DFT results

We ran r2SCAN meta-GGA on Ag2AlBa2 in C2/c, #15 and found that its unscreened intraband plasma energy is 2.39 eV, its minimum Drude plasma frequency over polarization directions is 2.20 eV, its lowest plasmon excitation energy is 8.01 eV, its −ε1/ε2 at 633 nm is 0.52, its total solar absorptance of an opaque surface is 39 % and its T_vis of a 10 nm film is 35 %.
When Au4SnZn in P2/m, #10 is calculated with r2SCAN meta-GGA, the unscreened intraband plasma energy is 7.19 eV, the minimum Drude plasma frequency over polarization directions is 6.95 eV, the −ε1/ε2 at 633 nm is 1.2, the total solar absorptance of an opaque surface is 22 %, the T_vis of a 10 nm film is 25 % and the hyperbolic bandwidth is 0.00 eV.
When Rh2FeSi in P4/mmm is calculated with r2SCAN meta-GGA, the unscreened intraband plasma energy is 5.72 eV, the minimum Drude plasma frequency over polarization directions is 5.36 eV, the lowest plasmon excitation energy is 21.71 eV, the total solar absorptance of an opaque surface is 44 %, the T_vis of a 10 nm film is 26 % and the hyperbolic bandwidth is 0.00 eV.
We ran r2SCAN meta-GGA on Ga2MgNi2 in P4/mbm, #127 and found that its unscreened intraband plasma energy is 4.80 eV, its lowest plasmon excitation energy is 14.85 eV, its −ε1/ε2 at 633 nm is 0.11, its total solar absorptance of an opaque surface is 41 %, its T_vis of a 10 nm film is 27 % and its hyperbolic bandwidth is 0.00 eV.
When DyPt2Si in Pnma, #62 is calculated with r2SCAN meta-GGA, the unscreened intraband plasma energy is 2.85 eV, the minimum Drude plasma frequency over polarization directions is 2.34 eV, the lowest plasmon excitation energy is 18.34 eV, the total solar absorptance of an opaque surface is 49 %, the T_vis of a 10 nm film is 23 % and the hyperbolic bandwidth is 0.00 eV.
We ran r2SCAN meta-GGA on MoRhPt6 in C2/m and found that its unscreened intraband plasma energy is 3.55 eV, its minimum Drude plasma frequency over polarization directions is 3.37 eV, its −ε1/ε2 at 633 nm is 0.65, its total solar absorptance of an opaque surface is 24 %, its T_vis of a 10 nm film is 11 % and its hyperbolic bandwidth is 0.00 eV.
When BaCa2Pd2 in C2/m is calculated with r2SCAN meta-GGA, the unscreened intraband plasma energy is 2.96 eV, the minimum Drude plasma frequency over polarization directions is 2.86 eV, the lowest plasmon excitation energy is 8.66 eV, the −ε1/ε2 at 633 nm is 0.40, the total solar absorptance of an opaque surface is 46 % and the T_vis of a 10 nm film is 46 %.
When GaPdPtTi in I-4m2, #119 is calculated with r2SCAN meta-GGA, the unscreened intraband plasma energy is 2.15 eV, the minimum Drude plasma frequency over polarization directions is 1.87 eV, the lowest plasmon excitation energy is 12.99 eV, the total solar absorptance of an opaque surface is 45 %, the T_vis of a 10 nm film is 21 % and the hyperbolic bandwidth is 0.00 eV.
We ran r2SCAN meta-GGA on ordered Sr0.5Ca0.5Ga2 in Immm, #71 and found that its unscreened intraband plasma energy is 3.99 eV, its minimum Drude plasma frequency over polarization directions is 3.19 eV, its lowest plasmon excitation energy is 12.20 eV, its −ε1/ε2 at 633 nm is 0.02, its total solar absorptance of an opaque surface is 52 % and its T_vis of a 10 nm film is 37 %.
We ran r2SCAN meta-GGA on TiSn in Pnma and found that its unscreened intraband plasma energy is 1.80 eV, its minimum Drude plasma frequency over polarization directions is 1.68 eV, its lowest plasmon excitation energy is 15.77 eV, its total solar absorptance of an opaque surface is 49 %, its T_vis of a 10 nm film is 34 % and its hyperbolic bandwidth is 0.00 eV.
We ran r2SCAN meta-GGA on O13Pb4Sb3Zr in R3m, #160 and found that its unscreened intraband plasma energy is 2.33 eV, its lowest plasmon excitation energy is 1.00 eV, its energy width of the transparent range above the plasmon is 2.48 eV, its total solar absorptance of an opaque surface is 80 %, its T_vis of a 10 nm film is 91 % and its hyperbolic bandwidth is 0.00 eV.
We ran r2SCAN meta-GGA on IrNi3 in Pm-3m, #221 and found that its unscreened intraband plasma energy is 6.38 eV, its −ε1/ε2 at 633 nm is 0.57, its total solar absorptance of an opaque surface is 26 %, its T_vis of a 10 nm film is 16 % and its interband ε2 averaged over 800–2500 nm is 47.